Calculated properties

crystal	case	functional	remark	core-level Sb 3d binding-energy shift (relative to the perfect crystal) [eV]
GaSb-I	Si(Sb)–v(Sb) pair, charge 0, atom: Sb with 4 Ga at 2.61 to 2.68 Å, 4.4 Å from the defect	PBEsol ΔSCF on r²SCAN geometries	such values missed their lab check, which had only other elements; one k-point can split like atoms by about 0.3 eV	0.09